NaIrS2 [P-3m1] by DFT (PBEsol) -> mean electron mass 0.37 m_e
CaTlSCl [R3m], freestanding sheet, 1-layer-thick film by optB88-vdW -> mean electron mass 1.01 m_e
SiSe [Cmc21] by HISS -> mean electron mass 0.37 m_e
MgCd3Zn2Te5S [Cm] by DFT (PBEsol) -> mean electron mass 0.09 m_e
Cs2NH5 [Cm] by DFT (PBEsol) -> mean electron mass 0.87 m_e
Sn3GeSSe7 [Cm], freestanding sheet, 2-layer by HISS -> mean electron mass 0.31 m_e
chalcopyrite CdSiAs2 [I-42d] by r2SCAN+D4 -> mean electron mass 0.08 m_e
KAuTe2 [P4/mbm] by r2SCAN meta-GGA -> mean electron mass 0.59 m_e
RbGeF2Cl [P21/m] by SG4 -> mean electron mass 1.05 m_e
LaCrF6 [Fm-3m] by optPBE-vdW (remark: doubtful) -> mean electron mass 1.96 m_e
AgCd2BSe4 [I-4] by DFT (PBEsol) -> mean electron mass 0.07 m_e
ZrSnPtSeS5 [Cm] by MS1 -> mean electron mass 0.96 m_e
ZrOHBr [R3m] by rev-vdW-DF2 -> mean electron mass 0.92 m_e
BeAg2SiTe2Se2 [C2] by WC -> mean electron mass 0.13 m_e
SrPbHf2O6 [Cm] by DFT-LDA -> mean electron mass 0.61 m_e
BaPdO3 [P63mc] by DFT (PBEsol) -> mean electron mass 1.50 m_e
chalcopyrite BeSiN2 by DFT (PBEsol) -> mean electron mass 0.35 m_e
InGa2Te3 [Cm] by HSEsol+SOC -> mean electron mass 0.19 m_e
CuCd2GaTeS3 [Cm] by DFT (PBEsol) -> mean electron mass 0.08 m_e
KAuCl2 [P63/mmc] by MS1 -> mean electron mass 0.73 m_e
HgP2 [P43212] by HISS (remark: doubtful) -> mean electron mass 0.22 m_e
Sc3AlAs4S16 [I-4] by MVS -> mean electron mass 0.83 m_e
Sr2AlGeAs [P21/m] by r2SCAN meta-GGA -> mean electron mass 0.41 m_e
Cs2SnPbSe6 [P1] by r2SCAN meta-GGA -> mean electron mass 0.60 m_e
MgLu2TiO6 [R-3] by r2SCAN+rVV10 (remark: doubtful) -> mean electron mass 2.84 m_e
TiSnPtS6 [Cm] by HSE06 hybrid DFT (remark: doubtful) -> mean electron mass 0.72 m_e
Cs2SrSnGeSe4 [Cm] by r2SCAN meta-GGA -> mean electron mass 0.43 m_e
As2OS2 [P1], sheet, 2 layers by r2SCAN+rVV10 -> mean electron mass 1.43 m_e
lonsdaleite (C) by AM05 -> mean electron mass 0.36 m_e; vs measured: C (diamond, Fd-3m): electron mass 0.386 m_e (single crystal, conductivity, time-resolved cyclotron resonance)
BaBiBO4 [C2/m] by r2SCAN meta-GGA -> mean electron mass 0.78 m_e
HfSeHBr [R3m], freestanding sheet, 1-layer-thick film by HSE06+D3(BJ) -> mean electron mass 0.35 m_e
Rb2K2Mg4Bi3Sb [I4mm] by DFT (PBEsol) -> mean electron mass 0.08 m_e